Task: estimate the r2SCAN+SOC result for Cd_Zn in Mg5AgZn2 (space group #140) (12.5% Cd doping).
Answer: near-Fermi-level density of states (DOS, window half-width ≈ 0.4 eV) 0.306 states/eV per atom

Q: What does r²SCAN give for Pd_Ag (next to 9 Ag and 3 Au) in AuAg5 (space group #189) (1 out of 30)?
A: The near-Fermi-level density of states (DOS, window half-width ≈ 0.4 eV) is 0.256 states/eV per atom.

Task: estimate the rMS-RPBEl result for Al substituting for Pt in MgHfPtZn (space group F-43m) (25% Al).
Answer: near-Fermi-level density of states (DOS, window half-width ≈ 0.4 eV) 0.332 states/eV per atom

Q: What does HISS+SOC give for V_Al[0] in Y3IrAl3SnGe (space group #143) (supercell of 27 atoms)?
A: The near-Fermi-level density of states (DOS, window half-width ≈ 0.4 eV) is 0.247 states/eV per atom.

Q: What does HSE06 give for As substituting for Ge in Y4Ge2N (space group I4/mmm) (1 in 10)?
A: The near-Fermi-level density of states (DOS, window half-width ≈ 0.4 eV) is 0.538 states/eV per atom.

Q: What does HSE06+D3(BJ) give for TaMo3S6Se2 (space group #187)?
A: The near-Fermi-level density of states (DOS, window half-width ≈ 0.4 eV) is 0.147 states/eV per atom.

Q: What does PBEsol give for Pt_Au in Sr4AuZn3 (space group #25) (1 out of 4)?
A: The near-Fermi-level density of states (DOS, window half-width ≈ 0.4 eV) is 0.754 states/eV per atom.

Q: What does r²SCAN give for Mn substituting for Co in TiCoNiZn (space group I-4m2) (1 in 8)?
A: The near-Fermi-level density of states (DOS, window half-width ≈ 0.4 eV) is 0.561 states/eV per atom.

Task: estimate the r2SCAN+SOC result for YSc4Pd5 (space group #123).
Answer: near-Fermi-level density of states (DOS, window half-width ≈ 0.4 eV) 0.613 states/eV per atom

Q: What does r2SCAN-L give for ScCu4ZnAl2 (space group #123)?
A: The near-Fermi-level density of states (DOS, window half-width ≈ 0.4 eV) is 0.378 states/eV per atom.

Task: estimate the r2SCAN+SOC result for a neutral As interstitial in Sc4As3S (space group Cmmm) (32-atom cell).
Answer: near-Fermi-level density of states (DOS, window half-width ≈ 0.4 eV) 0.241 states/eV per atom

Q: What does rVV10 give for a neutral Hf vacancy (site 2 of 2) in Hf2Zr2TiSe10 (space group P3m1) (45-atom cell)?
A: The near-Fermi-level density of states (DOS, window half-width ≈ 0.4 eV) is 0.389 states/eV per atom.

Task: estimate the r2SCAN+rVV10 result for N_O in anti-CdI2-type Ti2O (5.56% N doping).
Answer: near-Fermi-level density of states (DOS, window half-width ≈ 0.4 eV) 0.359 states/eV per atom

Q: What does AM05 give for Bi_Sb in Sr4SbTe3 (space group #221) (1 out of 4)?
A: The near-Fermi-level density of states (DOS, window half-width ≈ 0.4 eV) is 0.511 states/eV per atom.

Task: estimate the r²SCAN result for B substituting for C (site 2 of 5) in TiSi3TaC5 (space group P3m1) (1 in 20).
Answer: near-Fermi-level density of states (DOS, window half-width ≈ 0.4 eV) 0.194 states/eV per atom

Task: estimate the SG4 result for Au3CuSn4 (space group #164).
Answer: near-Fermi-level density of states (DOS, window half-width ≈ 0.4 eV) 0.361 states/eV per atom